Simulation summary

Si (space group Fd-3m), ordered alloy with As on 1 of 8 Si sites, neutral Si7As cell of symmetry P-43m, in tension along [111], other stresses relaxed by RPBE → true tensile stress (at 15% tensile strain) 11.8 GPa, true tensile stress (at 17.5% tensile strain) 12.4 GPa, true tensile stress (at 20% tensile strain) 12.6 GPa, true tensile stress (at 22.5% tensile strain) 12.5 GPa, true tensile stress (at 25% tensile strain) 12.0 GPa
AlN (space group #186), ordered alloy with Sb substituting for 1 of 8 N atoms, hexagonal wurtzite, P3m1-symmetric Al8N7Sb cell with no net charge, stretched along [0001], free of lateral and shear stress by DFT-PBEsol → true tensile stress (at 1% tensile strain) 2.98 GPa, true tensile stress (at 2.5% tensile strain) 7.29 GPa, true tensile stress (at 5% tensile strain) 13.9 GPa, true tensile stress (at 7.5% tensile strain) 19.1 GPa, true tensile stress (at 8.8% tensile strain) 20.8 GPa, true tensile stress (at 10% tensile strain) 21.8 GPa
NiAl (space group #221), under uniaxial tension along [111], all other stress components relaxed by DFT-r2SCAN (remark: past the first instability in r2SCAN) → true tensile stress (at 30% tensile strain) 25.4 GPa
GaAs (space group F-43m), ordered alloy with C on 1 of 8 Ga sites, neutral Ga7CAs8 cell of symmetry F-43m, in tension along [111], other stresses relaxed by DFT-PBEsol → true tensile stress (at 12.5% tensile strain) 7.88 GPa, true tensile stress (at 13.1% tensile strain) 8.15 GPa, true tensile stress (at 13.8% tensile strain) 8.41 GPa, true tensile stress (at 15% tensile strain) 8.91 GPa, true tensile stress (at 17.5% tensile strain) 9.65 GPa, true tensile stress (at 20% tensile strain) 9.95 GPa
Mo (space group #229), stretched along [111] with all other stress components relaxed to a constant 4 GPa hydrostatic pressure, stress and strain in excess of their hydrostatic values by RPBE → true tensile stress (at 15% tensile strain) 24.8 GPa, true tensile stress (at 17.5% tensile strain) 27.3 GPa, true tensile stress (at 20% tensile strain) 29.4 GPa, true tensile stress (at 22.5% tensile strain) 30.7 GPa, true tensile stress (at 25% tensile strain) 30.4 GPa, true tensile stress (at 27.5% tensile strain) 29.7 GPa
Ge (space group #227), under uniaxial tension along [211], all other stress components relaxed by RPBE → true tensile stress (at 15% tensile strain) 10.4 GPa, true tensile stress (at 17.5% tensile strain) 10.8 GPa, true tensile stress (at 20% tensile strain) 10.9 GPa, true tensile stress (at 21.2% tensile strain) 10.8 GPa, true tensile stress (at 22.5% tensile strain) 10.3 GPa
CoSi2 (space group #225), C1 (fluorite) structure, hydrostatic pressure held at 4 GPa, pulled along [100] with the remaining stresses relaxed to that hydrostatic state, stress and strain zeroed after pressurization by DFT-r2SCAN (remark: run without spin, though a magnetic state lies lower at the highest stress; past the first instability in r2SCAN) → true tensile stress (at 30% tensile strain) 32.7 GPa, true tensile stress (at 32.5% tensile strain) 35.3 GPa, true tensile stress (at 35% tensile strain) 37.5 GPa, true tensile stress (at 37.5% tensile strain) 39.6 GPa, true tensile stress (at 40% tensile strain) 41.3 GPa, true tensile stress (at 42.5% tensile strain) 42.7 GPa
Ta (space group #229), stretched along [111] with all other stress components relaxed to a constant 2 GPa hydrostatic tension, stress and strain in excess of their hydrostatic values by DFT-r2SCAN (remark: the structure may change to another form before the highest stress; past the first instability in r2SCAN) → true tensile stress (at 20% tensile strain) 20.8 GPa, true tensile stress (at 22.5% tensile strain) 22.9 GPa, true tensile stress (at 25% tensile strain) 24.6 GPa, true tensile stress (at 27.5% tensile strain) 26.2 GPa, true tensile stress (at 30% tensile strain) 27.5 GPa, true tensile stress (at 32.5% tensile strain) 28.4 GPa
C (space group #227), under uniaxial tension along [221], all other stress components relaxed by DFT-PBEsol → true tensile stress (at 1% tensile strain) 11.5 GPa, true tensile stress (at 2.5% tensile strain) 27.5 GPa, true tensile stress (at 5% tensile strain) 50.5 GPa, true tensile stress (at 7.5% tensile strain) 69.1 GPa, true tensile stress (at 10% tensile strain) 83.0 GPa, true tensile stress (at 12.5% tensile strain) 91.9 GPa
TiN (space group #225), under uniaxial tension along [100], all other stress components relaxed by DFT-r2SCAN → true tensile stress (at 1% tensile strain) 5.51 GPa, true tensile stress (at 2.5% tensile strain) 12.5 GPa, true tensile stress (at 5% tensile strain) 21.5 GPa, true tensile stress (at 7.5% tensile strain) 28.0 GPa